Computed values

the ZrMnSi$_2$ (100) surface (Immm) was studied in r²SCAN, where its E$_{surf}$ equals 1.8 J/m2. Within r²SCAN, the (101) surface of SrCaSn (Pnma) is found to have an E$_{surf}$ of 0.7 J/m2. the SrCaCoN$_2$ (11-1) surface (C2/m) was studied in r²SCAN, where its E$_{surf}$ equals 0.8 J/m2. Within GGA-PBEsol, the InGaBi$_2$ (001) surface (P-4m2) is found to have an E$_{surf}$ of 0.3 J/m2. the CaRhAs$_2$ (210) surface (Pnma) was studied in r2SCAN+rVV10, where its E$_{surf}$ equals 1.0 J/m2. The (011) surface of Na2ZnSiO4 (Pc) was studied in r2SCAN+rVV10 (remark: may be polar), where its E$_{surf}$ equals 0.9 J/m2. The (210) surface of RbAuTe2 (P4/mbm) was studied in r2SCAN+rVV10, where its E$_{surf}$ equals 0.4 J/m2. Within r²SCAN, the (101) surface of Bi2InTaO7 (Imma) is found to have an E$_{surf}$ of 0.8 J/m2. the Hf$_3$GaO (010) surface (Cmcm) was studied in r²SCAN, where its E$_{surf}$ equals 1.6 J/m2. Within r2SCAN+rVV10, the CaHf(AsO$_4$)$_2$ (112) surface (C2/m) is found to have an E$_{surf}$ of 0.8 J/m2. the SrWN$_3$ (110) surface (C2/m) was studied in r²SCAN, where its E$_{surf}$ equals 1.0 J/m2. the BaSrCoN$_2$ (100) surface (C2/m) was studied in r²SCAN, where its E$_{surf}$ equals 0.5 J/m2. Within r²SCAN, the (210) surface of C15 ZrCo2 (Fd-3m) is found to have an E$_{surf}$ of 2.4 J/m2. Within r²SCAN, the Mg$_6$Ir (100) surface (Cmcm) is found to have an E$_{surf}$ of 0.8 J/m2. The (100) surface of rock-salt InP (Fm-3m) was studied in r²SCAN, where its E$_{surf}$ equals 0.5 J/m2. When InP (F-43m) is measured, the surface energy is 0.86 J/m² (single crystal, (110) face, indentation bend fracture). the Cu$_2$In$_2$SeS$_3$ (20-1) surface (C2) was studied in r2SCAN+rVV10, where its E$_{surf}$ equals 0.7 J/m2. Within r²SCAN, the (11-20) surface of Pt2AuPb4 (R-3m) is found to have an E$_{surf}$ of 0.6 J/m2. Within r²SCAN, the (10-11) surface of BaZrSi3O9 (P-6c2) is found to have an E$_{surf}$ of 1.5 J/m2. Within r²SCAN, the (120) surface of Mg3ZnSe4 (Pmn21) is found to have an E$_{surf}$ of 0.5 J/m2. Within GGA-PBEsol, the Sc$_2$Rh$_3$Ge$_5$ (010) surface (C2/c) is found to have an E$_{surf}$ of 1.2 J/m2. Within r²SCAN, the Ta$_6$Ga$_5$ (11-20) surface (P6$_3$/mmc) is found to have an E$_{surf}$ of 2.2 J/m2. Within r2SCAN+rVV10, the (010) surface of Li2MgF4 (Pbam) is found to have an E$_{surf}$ of 0.5 J/m2. Within r²SCAN, the (110) surface of Sc2RhGa (P4/mmm) is found to have an E$_{surf}$ of 1.4 J/m2. Within r²SCAN, the Ga$_2$GeSe (211) surface (I-42d) is found to have an E$_{surf}$ of 0.7 J/m2.